When Rb2GeAs2Se6 (#147) is calculated with r2SCAN+rVV10 shifted to the HSE06 gap, the ordinary index n_o at 589 nm (E ⊥ c) is 2.62 and the index of refraction along c at a wavelength of 589 nm is 2.66.
We ran r2SCAN shifted to the HSE06 gap on K2ZnCr2O8·2H2O (C2/c) and found that its RI at 589 nm (44° from the c axis) is 1.89, its real part of the refractive index for E ∥ b at 589 nm is 1.97 and its refractive index at 589 nm in a direction 17° from the a axis is 1.98.
We ran r2SCAN shifted to the HSE06 gap on CsHSi2O5 (#62) and found that its real part of the refractive index for E ∥ a at 589 nm is 1.53, its real part of the refractive index for E ∥ b at 589 nm is 1.53 and its index of refraction along c at a wavelength of 589 nm is 1.56.
We ran r2SCAN shifted to the HSE06 gap + spin-orbit coupling on UThRb2N4 (#10) and found that its 589 nm index of refraction with vibration direction nearly normal to (001) is 2.26, its real part of the refractive index for E ∥ b at 589 nm is 2.79 and its refractive index at 589 nm in a direction 4° from the a axis is 2.83.
When SrS4O13 (C2/c) is calculated with r2SCAN shifted to the HSE06 gap, the RI at 589 nm (25° from the c axis) is 1.62, the real part of the refractive index for E ∥ b at 589 nm is 1.63 and the refractive index at 589 nm in a direction 17° from the a axis is 1.63.
We ran r2SCAN+rVV10 shifted to the HSE06 gap on Pb2CdO2At2 (#12) and found that its RI at 589 nm (43° from the c axis) is 2.63, its real part of the refractive index for E ∥ b at 589 nm is 2.77 and its refractive index at 589 nm in a direction 11° from the a axis is 2.90.
When HfAg3Y3Se8 (#166) is calculated with r2SCAN+rVV10 shifted to the HSE06 gap, the ordinary index n_o at 589 nm (E ⊥ c) is 3.08 and the index of refraction along c at a wavelength of 589 nm is 2.90.
When SrSHCl (#12) is calculated with r2SCAN+rVV10 shifted to the HSE06 gap, the refractive index at 589 nm in a direction 28° from the a axis is 1.74, the real part of the refractive index for E ∥ b at 589 nm is 1.75 and the RI at 589 nm (15° from the c axis) is 1.77.
We ran r2SCAN+U shifted to the HSE06 gap on ReFeCa2O6 (#14) and found that its real part of the refractive index for E ∥ b at 589 nm is 0.92, its refractive index at 589 nm in a direction 7° from the a axis is 0.94 and its 589 nm index of refraction with vibration direction nearly normal to (001) is 1.34.
We ran r2SCAN+rVV10 shifted to the HSE06 gap on PdCs3Cl5 (#127) and found that its ordinary index n_o at 589 nm (E ⊥ c) is 1.73 and its index of refraction along c at a wavelength of 589 nm is 1.80.
We ran r2SCAN+rVV10 shifted to the HSE06 gap on AlLiCs2P2 (#72) and found that its real part of the refractive index for E ∥ a at 589 nm is 2.70, its real part of the refractive index for E ∥ b at 589 nm is 2.65 and its index of refraction along c at a wavelength of 589 nm is 2.79.
We ran r2SCAN shifted to the HSE06 gap on Zn2AsPO7 (Cm) and found that its RI at 589 nm (36° from the c axis) is 1.75, its real part of the refractive index for E ∥ b at 589 nm is 1.77 and its refractive index at 589 nm in a direction 52° from the a axis is 1.78.